{"compound": "In2Ga3Al3P8", "space_group": "P3m1", "method": "DFT-PBEsol", "average volume per atom [Å³/atom]": 21}
{"compound": "Pt₂SnHfSe₈", "space_group": "P2/m", "system": "+0.75% isotropic strain within the (001) plane", "method": "r2SCAN+rVV10", "average volume per atom [Å³/atom]": 24}
{"compound": "TiWPt2Al4", "space_group": "Pmm2", "system": "-3% biaxial strain in the (001) plane, other dimensions held", "method": "rMS-RPBEl", "theoretical electronic band gap [eV]": 0.0}
{"compound": "TaRuFe2", "space_group": "P4/mmm", "method": "PBEsol+DMFT", "largest screened d-shell local moment in the paramagnetic phase [μ_B]": 0.994, "largest equal-time local magnetic moment of any d shell [μ_B]": 1.997, "quasiparticle mass renormalisation": 2.251}